compound & symmetry & system & theory & result \\
\hline
Lu3As2S & P-3m1 & - & r2SCAN & crystallographic density D$_x$ 9.012 g cm⁻³; average nearest-neighbour interatomic distance 2.780 angstrom; a 3.955 angstrom; c lattice constant 9.614 angstrom; average Lu-site bond length (6 nearest neighbors) 2.790 angstrom \\
AgIn$_2$ & P4/mmm & - & r2SCAN & crystallographic density D$_x$ 8.147 g cm⁻³; average nearest-neighbour interatomic distance 2.903 angstrom; a 3.220 angstrom; c lattice constant 6.636 angstrom; average Ag-site bond length (12 nearest neighbors) 3.041 angstrom \\
SbAsP6 & R3 & - & r2SCAN & crystallographic density D$_x$ 3.600 g cm⁻³; average nearest-neighbour interatomic distance 2.290 angstrom; a 8.205 angstrom; c lattice constant 9.079 angstrom; avg. distance from As to its 3 NNs 2.389 angstrom; avg. distance from Sb to its 3 NNs 2.592 angstrom \\
BaBi & P$\bar{6}$m2 & - & r2SCAN & crystallographic density D$_x$ 6.258 g cm⁻³; average nearest-neighbour interatomic distance 3.399 angstrom; a 5.526 angstrom; c lattice constant 6.950 angstrom; average first-shell bond length around the Bi site 3.163 angstrom \\
CuSbS$_4$ & C2/c & - & r2SCAN+D3(BJ) & crystallographic density D$_x$ 3.438 g cm⁻³; average nearest-neighbour interatomic distance 2.250 angstrom; a 12.51 angstrom; unit-cell edge length b 8.507 angstrom; c lattice constant 5.782 angstrom; β angle of the conventional unit cell 100.1 degrees \\
K2HgBr3Cl & Cm & - & r2SCAN & crystallographic density D$_x$ 3.988 g cm⁻³; average nearest-neighbour interatomic distance 2.870 angstrom; β angle of the conventional unit cell 120.7 degrees \\
Co$_3$PtN & Pm$\bar{3}$m & -2% (001) biaxial strain & r2SCAN & crystallographic density D$_x$ 12.05 g cm⁻³; average nearest-neighbour interatomic distance 2.025 angstrom; shortest Co–X distance (X in the first shell) 1.857 angstrom; maximum distance from Co to its first-shell neighbors 1.928 angstrom; strain perpendicular to the (001) plane 1.724 % \\
VFeCoZn & F-43m & - & PBEsol & crystallographic density D$_x$ 8.611 g cm⁻³; average nearest-neighbour interatomic distance 2.437 angstrom; a 5.628 angstrom; average Zn-site bond length (8 nearest neighbors) 2.437 angstrom \\
ZrCuGe & P-62m & - & r2SCAN & crystallographic density D$_x$ 7.756 g cm⁻³; average nearest-neighbour interatomic distance 2.597 angstrom; a 6.555 angstrom; c lattice constant 3.924 angstrom; average Cu-site bond length (12 nearest neighbors) 2.825 angstrom \\
In2SnTe2S3 & P1 & - & PBEsol & crystallographic density D$_x$ 4.279 g cm⁻³; average nearest-neighbour interatomic distance 2.511 angstrom; a 6.396 angstrom; unit-cell edge length b 7.130 angstrom; c lattice constant 7.254 angstrom; avg. distance from S to its 2 NNs 2.458 angstrom \\
K$_3$BAsP & Cc & - & r2SCAN & crystallographic density D$_x$ 2.157 g cm⁻³; average nearest-neighbour interatomic distance 2.475 angstrom; a 9.473 angstrom; unit-cell edge length b 8.973 angstrom; c lattice constant 9.104 angstrom; β angle of the conventional unit cell 111.4 degrees \\
Zr$_3$S$_5$Se & R3 & - & r2SCAN+D3(BJ) & crystallographic density D$_x$ 4.069 g cm⁻³; average nearest-neighbour interatomic distance 2.575 angstrom; a 6.390 angstrom; c lattice constant 17.76 angstrom; average Zr-site bond length (6 nearest neighbors) 2.584 angstrom \\
Ba$_4$Tl$_3$InSb$_4$ & Cm & - & PBEsol & crystallographic density D$_x$ 6.609 g cm⁻³; average nearest-neighbour interatomic distance 3.167 angstrom; a 23.73 angstrom; unit-cell edge length b 4.802 angstrom; c lattice constant 8.305 angstrom; β angle of the conventional unit cell 110.5 degrees \\
TiCuIn & P6$_3$/mmc & - & PBEsol & crystallographic density D$_x$ 7.748 g cm⁻³; average nearest-neighbour interatomic distance 2.656 angstrom; a 4.426 angstrom; c lattice constant 5.716 angstrom; average Ti-site bond length (14 nearest neighbors) 2.918 angstrom \\
Hf$_3$PbC & Cmcm & - & r2SCAN & crystallographic density D$_x$ 13.36 g cm⁻³; average nearest-neighbour interatomic distance 2.423 angstrom; a 3.394 angstrom; unit-cell edge length b 12.30 angstrom; c lattice constant 8.985 angstrom; average Pb-site bond length (8 nearest neighbors) 3.047 angstrom \\
Zn2SnSiO6 & R3 & - & HSE06 & crystallographic density D$_x$ 6.105 g cm⁻³; average nearest-neighbour interatomic distance 1.867 angstrom; a 5.055 angstrom; c lattice constant 13.78 angstrom; average Si-site bond length (6 nearest neighbors) 1.811 angstrom \\